Simulation summary

Within r2SCAN+rVV10, Rb2SnI2Br4 in I4/mmm is found to have a closest Sn–Br contact distance of 2.63 Å, a closest Sn–I contact distance of 2.83 Å and a closest Rb–I contact distance of 3.84 Å. Within r2SCAN+rVV10, NaLiCdTe2 in P3m1 is found to have a closest Li–Te contact distance of 2.78 Å, a closest Cd–Te contact distance of 2.79 Å and a closest Na–Te contact distance of 3.15 Å. Mn6O5F7 in P1 was studied in r2SCAN+U, where its closest Mn–O contact distance equals 1.85 Å and its closest Mn–F contact distance equals 1.93 Å. Within r2SCAN+U, Cu2In2O5 in P2/c is found to have a closest Cu–O contact distance of 1.92 Å and a closest In–O contact distance of 2.13 Å. Within r2SCAN meta-GGA, In2Ga5Sn2 in C2/m is found to have a shortest Ga–Ga bond length of 2.63 Å, a closest Ga–Sn contact distance of 2.90 Å and a closest In–Ga contact distance of 2.98 Å. Ba2Ti3Ir4O18 in P2_1/c was studied in r2SCAN meta-GGA, where its closest Ti–O contact distance equals 1.81 Å, its closest Ir–O contact distance equals 1.84 Å and its closest Ba–O contact distance equals 2.77 Å. MgZr7H16 in Fm-3m was studied in r2SCAN meta-GGA, where its closest Mg–H contact distance equals 2.06 Å and its closest Zr–H contact distance equals 2.07 Å. Within r2SCAN+rVV10, Y3NTe3 in P2_1/c is found to have a closest Y–N contact distance of 2.20 Å and a closest Y–Te contact distance of 3.01 Å.